Simulation summary

[r2SCAN+U] LiO2Ti (Fddd): magnetic moment per atom = 0.00 μB/atom
[r2SCAN meta-GGA] BaBiNbO6 (P-31c): K0 = 81 GPa
[r2SCAN meta-GGA] TlBiPa2O8 (I-4): 6p orbital population per Bi atom (occupied states) = 1.1, VBM-referenced center of mass of the occupied Bi 6p partial DOS = -4.33 eV, 6d orbital population per Pa atom (occupied states) = 1.5, VBM-referenced center of mass of the occupied Pa 6d partial DOS = -3.99 eV, 5f orbital population per Pa atom (occupied states) = 1.4, VBM-referenced center of mass of the occupied Pa 5f partial DOS = -2.45 eV
[r2SCAN+rVV10] CsBiIn2Br6 (R3): VBM-referenced center of mass of the occupied In 5s partial DOS = -2.92 eV, 5p orbital population per In atom (occupied states) = 0.9, 4p orbital population per Br atom (occupied states) = 5.4, VBM-referenced center of mass of the occupied Br 4p partial DOS = -2.97 eV
[r2SCAN meta-GGA] Cu4TeSe2S (I-4): CIELAB lightness = 87, CIELAB a* (+ red, − green) = -3, color parameter b* = 67, C* value in CIELAB color space = 67
[r2SCAN+U] TlAcFe2O6 (Imm2): energy separation to the next valence band of the same spin = 0.39 eV
[r2SCAN meta-GGA] Mg2Ni3Sn (R-3m): 3d-projected local density of states at the Fermi level per eV per nickel atom = 0.54, 5s-projected local density of states at the Fermi level per eV per tin atom = 0.021, 5p-projected local density of states at the Fermi level per eV per tin atom = 0.35
[r2SCAN meta-GGA] CrB-type BMn: unscreened plasma energy of the conduction electrons = 3.71 eV, minimum principal-axis bare plasma energy ħω_p,min = 3.19 eV, lowest-energy plasmon = 10.33 eV, solar absorptance of an opaque sample = 44 %, VLT (10 nm film) = 22 %, hyperbolic bandwidth = 0.00 eV
[r2SCAN+rVV10] MgIn2Se4 (I-42m): minimum magnesium–selenium bond distance d_min = 2.58 Å, minimum indium–selenium bond distance d_min = 2.60 Å
[r2SCAN meta-GGA] AgAu5Cu4 (P4/mmm): formation energy = -0.06 eV atom⁻¹
[r2SCAN+rVV10] AlBaSbSe4 (P2_1/m): Al NQCC (absolute value) = 4.97 MHz, highest ν_NQR(Al) = 1.49 MHz, EFG Vzz (Sb) = -16.4 ×10²¹ V/m², ηQ(Sb) = 0.48, Sb NQCC (absolute value) = 216 MHz, highest ν_NQR(Sb) = 62.2 MHz
[r2SCAN+U+rVV10] Fe(H3PO4)2(H2PO4)2 (P-1): energy above the convex hull = 0.0 meV per atom, crystallographic density Dx = 2.53 g/cm^3
[r2SCAN shifted to the HSE06 gap] Mg3MoN4 (C2/m): static index of refraction (electronic only) = 2.39, high-frequency dielectric constant ε∞ = 5.72, refractive index n (λ = 589 nm) = 2.52, long-wavelength refractive-index anisotropy = 0.048, optical birefringence at 589 nm = 0.068, νd = 13
[r2SCAN meta-GGA] Mg4Rh2Y (P4_2/mnm): imaginary part of the interband dielectric function at 3 eV = 10, imaginary part of the interband dielectric function at 5 eV = 3.3
[r2SCAN meta-GGA] MgPtSn2 (Cmcm): N(EF) = 0.29 per eV per atom
[r2SCAN meta-GGA] Al2Ca5Ga (I4/mcm): N(EF) = 0.63 per eV per atom
[r2SCAN+rVV10] AcK3Np2Se6 (C2/m): energy above the convex hull = 7 meV per atom, cohesion energy = 4.62 eV atom⁻¹, crystallographic density Dx = 5.67 g/cm^3, formation energy with SOC = -1.861 eV atom⁻¹
[r2SCAN meta-GGA] Ba2O6OsRb (P2_1/c): net magnetization = 0.068 T, spin polarization P at the Fermi energy = 100 %
[r2SCAN meta-GGA] BaGaPt2Sn (P4/nmm): 5d-projected local density of states at the Fermi level per eV per barium atom = 0.65, 5d-projected local density of states at the Fermi level per eV per platinum atom = 0.34, 4s-projected local density of states at the Fermi level per eV per gallium atom = 0.042, 4p-projected local density of states at the Fermi level per eV per gallium atom = 0.92, 5s-projected local density of states at the Fermi level per eV per tin atom = 0.075, 5p-projected local density of states at the Fermi level per eV per tin atom = 0.58
[r2SCAN meta-GGA] Al4Co3Fe (P4/mmm): minimum cobalt–aluminum bond distance d_min = 2.45 Å, minimum iron–aluminum bond distance d_min = 2.55 Å
[r2SCAN meta-GGA] PtRh2W2 (C2/c): imaginary part of the interband dielectric function at 0.5 eV = 121, imaginary part of the interband dielectric function at 0.75 eV = 73, imaginary part of the interband dielectric function at 1 eV = 57, imaginary part of the interband dielectric function at 1.25 eV = 48, imaginary part of the interband dielectric function at 1.5 eV = 39, imaginary part of the interband dielectric function at 2 eV = 35
[r2SCAN meta-GGA] BiIr4S8 (C2/m): stiffness matrix element C44 = 58.1 GPa, stiffness matrix element C55 = 74.5 GPa, stiffness matrix element C66 = 51.4 GPa, stiffness matrix element C15 = 36.9 GPa, stiffness matrix element C25 = 18.8 GPa, stiffness matrix element C35 = 11.5 GPa
[r2SCAN meta-GGA] CuPZr (P4/nmm): average interband ε₂ between 800 and 2500 nm = 32
[r2SCAN meta-GGA] Cl2H2O2SrYb (P3m1): electron effective mass = 0.45 m_0
[r2SCAN meta-GGA] NiPZr (P6_3/mmc): imaginary part of the interband dielectric function at 0.5 eV = 21, imaginary part of the interband dielectric function at 0.75 eV = 13, imaginary part of the interband dielectric function at 1 eV = 15, imaginary part of the interband dielectric function at 1.25 eV = 23, imaginary part of the interband dielectric function at 1.5 eV = 15, imaginary part of the interband dielectric function at 2 eV = 15
[r2SCAN meta-GGA] MgCoRh2N (P4/mmm): ⟨V_Bader⟩(Mg) = 5.4 Å³, ⟨V_Bader⟩(Co) = 12.1 Å³, ⟨V_Bader⟩(Rh) = 18.6 Å³, ⟨V_Bader⟩(N) = 7.5 Å³
[r2SCAN meta-GGA] Al3Ba3N5 (P-1): stiffness matrix element C24 = 1.9 GPa, stiffness matrix element C25 = 4.4 GPa, stiffness matrix element C26 = 10.2 GPa, stiffness matrix element C34 = 6.1 GPa, stiffness matrix element C35 = -14.7 GPa, stiffness matrix element C36 = -2.8 GPa
[r2SCAN meta-GGA] Au7Ba2Mg12 (P-6): ⟨V_Bader⟩(Ba) = 27.6 Å³, ⟨V_Bader⟩(Mg) = 7.7 Å³, ⟨V_Bader⟩(Au) = 45.7 Å³
[r2SCAN+rVV10] La3SbSe6 (Cmc2_1): band gap pressure coefficient = -83.3 meV/GPa, calculated change in band gap per unit volumetric strain = 3.92 eV, hydrostatic bulk modulus = 47.1 GPa
[r2SCAN meta-GGA] ZrPdZn11 (C2/m): smallest zinc–zinc separation d_min = 2.52 Å, minimum palladium–zinc bond distance d_min = 2.54 Å, minimum zirconium–zinc bond distance d_min = 3.04 Å
[HSE06 hybrid DFT] Cl6CsHOs (P-1): calculated E_gap = 1.59 eV
[r2SCAN meta-GGA] KBaRhO3 (C2/m): mh* (∥ b) = 0.65 m_0, effective mass of holes in the c direction = 30 m_0